{"formula": "LaNiHf2N4", "sg": "Cmcm", "xc": "r2SCAN meta-GGA", "absolute value of the nuclear quadrupole coupling constant of nickel [MHz]": 15.8, "frequency of the uppermost Ni NQR line [MHz]": 8.14, "EFG Vzz (Hf) [×10²¹ V/m²]": 6.78, "quadrupole asymmetry parameter for hafnium": 0.67, "absolute value of the nuclear quadrupole coupling constant of hafnium [MHz]": 552, "frequency of the uppermost Hf NQR line [MHz]": 113}
{"formula": "InRuO4", "sg": "P21/c", "xc": "r2SCAN meta-GGA", "absolute value of the nuclear quadrupole coupling constant of ruthenium [MHz]": 81.3, "frequency of the uppermost Ru NQR line [MHz]": 23.9}